When a sheet of V2CdBr6 [C2/m] (2 layers) is calculated with DFT-LDA (remark: not the ground state), the magnetic moment per atom is 0.67 μB per atom.

When the (110) face of Zr4CrZn3 [P4/mmm, tetragonal] (6.9 Å thin film) is calculated with DFT-LDA (remark: doubtful), the magnetic moment per atom is 0.13 μB per atom.

When Ag2MoBr6 [R-3, rhombohedral] is calculated with r2SCAN+rVV10, the magnetic moment per atom is 0.22 μB per atom.

When CoPd3Ni3 [Imm2, orthorhombic] is calculated with r2SCAN meta-GGA, the magnetic moment per atom is 0.77 μB per atom.

When the (001) face of Fe2Pd5 [C2/c, monoclinic] (3.5 Å thin film) is calculated with DFT (PBEsol), the magnetic moment per atom is 1.18 μB per atom.

When the (11-20) face of RaRhF6 [R-3m, rhombohedral] (7.6 Å thin film) is calculated with HSE06 hybrid DFT, the magnetic moment per atom is 0.12 μB per atom.

When the (100) surface of Fe5Ir [Cmmm] (4.0 Å film) is calculated with r2SCAN meta-GGA, the magnetic moment per atom is 2.56 μB per atom.

When CrNi5 [P4/mmm, tetragonal] is calculated with TM, the magnetic moment per atom is 0.40 μB per atom.

We ran r2SCAN+rVV10 on the (100) surface of ScMnPt2 [I4/mmm] (6.1 Å film) and found that its magnetic moment per atom is 1.11 μB per atom.

When the (100) face of Co2PdNi [I-4m2, tetragonal] (5.4 Å thin film) is calculated with BLYP, the magnetic moment per atom is 1.20 μB per atom.

When CrPt3 [P63/mmc, hexagonal] is calculated with DFT (PBEsol), the magnetic moment per atom is 0.62 μB per atom. In experiments on CrPt3 (Cu3Au type, Pm-3m), the saturation moment per atom is 0.545 μB (0 K, ordered state).

When Mg3HfTiMnN6 [C2, monoclinic] is calculated with DFT-LDA, the magnetic moment per atom is 0.25 μB per atom.

We ran r2SCAN meta-GGA on Cs2RuF2IBr3 [Fmm2, orthorhombic] and found that its magnetic moment per atom is 0.22 μB per atom.

We ran DFT-LDA on a sheet of Fe2NiTe2 [Ibam] (2 layers) and found that its magnetic moment per atom is 1.12 μB per atom.

When the (110) face of RuFeIrSi [F-43m, cubic] (6.2 Å thin film) is calculated with r2SCAN meta-GGA, the magnetic moment per atom is 1.04 μB per atom.

We ran HSE06 hybrid DFT on the (11-20) face of CoCu3 [P-6m2, hexagonal] (3.7 Å thin film) (remark: doubtful: the cells may be in different spin or electronic states, so their differences needn't come from the stated change) and found that its magnetic moment per atom is 0.50 μB per atom.